Computed values

According to ωB97M-V/SMD//B3LYP-D4 with no outer waters, complex formation in water (HPO$_4$²⁻ + [La(H$_2$O)$_9$]³⁺ ⇌ [La(HPO$_4$)(H$_2$O)$_8$]⁺ + H$_2$O) (ligand, in any protonation state: phosphate) (remark: this method missed its lab check; the method's mean absolute error on like measurements is 8.1 log units) has a log10 K$_{assoc}$ at T = 25 °C of 11.1 and a ΔG° of reaction at 25 °C of -63.2 kJ mol⁻¹.
According to r2SCAN-D4/SMD//B3LYP-D4 with 12 explicit outer waters, the aqueous equilibrium [Cu(H2O)6]²⁺ + C2H6O7P2²⁻ ⇌ [Cu(C2H6O7P2)(H2O)3] + 3 H2O (ligand, in any protonation state: 1-hydroxyethane-1,1-diphosphonate) (remark: the same calculation in ωB97M-V/SMD missed its lab check; the method's mean absolute error on like measurements is 1.9 log units) has a log10 K$_{assoc}$ at T = 25 °C of 8.8.
According to ωB97M-V/SMD//B3LYP-D4 with 12 explicit outer waters, the reaction [Ni(H$_2$O)$_6$]²⁺(aq) + F⁻(aq) ⇌ [NiF(H$_2$O)$_5$]⁺(aq) + H$_2$O (remark: this method missed its lab check; the method's mean absolute error on like measurements is 1.8 log units) has a log10 K$_{assoc}$ at T = 25 °C of 3.8 and a ΔG° of reaction at 25 °C of -21.7 kJ mol⁻¹.
According to r2SCAN-D4/SMD//B3LYP-D4 with 12 explicit outer waters, [Ru(H$_2$O)$_6$]²⁺ + C$_5$H$_7$O$_2$⁻ = [Ru(C$_5$H$_7$O$_2$)(H$_2$O)$_4$]⁺ + 2 H$_2$O (aqueous) (ligand, in any protonation state: acetylacetonate) (remark: the same calculation in ωB97M-V/SMD missed its lab check; the method's mean absolute error on like measurements is 1.9 log units; a structure keeps a stray imaginary mode) has a log10 K$_{assoc}$ at T = 25 °C of 17.4.
According to r2SCAN-D4/SMD//B3LYP-D4 with 12 explicit outer waters, the aqueous equilibrium [Cu(H2O)4]⁺ + N2H4 ⇌ [Cu(N2H4)(H2O)3]⁺ + H2O (ligand, in any protonation state: hydrazine) (remark: the same calculation in ωB97M-V/SMD missed its lab check; the method's mean absolute error on like measurements is 1.9 log units) has a log10 K$_{assoc}$ at T = 25 °C of 6.2.
According to ωB97M-V/C-PCM//B3LYP-D4 with no outer waters, the aqueous equilibrium [Bi(NH3)2(H2O)6]³⁺ + NH3 ⇌ [Bi(NH3)3(H2O)3]³⁺ + 3 H2O (remark: the same calculation in ωB97M-V/SMD missed its lab check) has a log10 K$_{assoc}$ at T = 25 °C of 1.9.
According to r2SCAN-D4/SMD//B3LYP-D4 with no outer waters, the complex formation equilibrium CH$_4$N$_2$O + [Ni(H$_2$O)$_6$]²⁺ ⇌ [Ni(CH$_4$N$_2$O)(H$_2$O)$_5$]²⁺ + H$_2$O in aqueous medium (ligand, in any protonation state: urea) (remark: the same calculation in ωB97M-V/SMD missed its lab check; the method's mean absolute error on like measurements is 8.8 log units) has a log10 K$_{assoc}$ at T = 25 °C of 1.5.
According to r2SCAN-D4/SMD//B3LYP-D4 with no outer waters, the reaction [TiCl$_2$(H$_2$O)$_4$]²⁺(aq) + Cl⁻(aq) ⇌ [TiCl$_3$(H$_2$O)$_3$]⁺(aq) + H$_2$O (remark: the same calculation in ωB97M-V/SMD missed its lab check; the method's mean absolute error on like measurements is 8.8 log units) has a log10 K$_{assoc}$ at T = 25 °C of 16.5.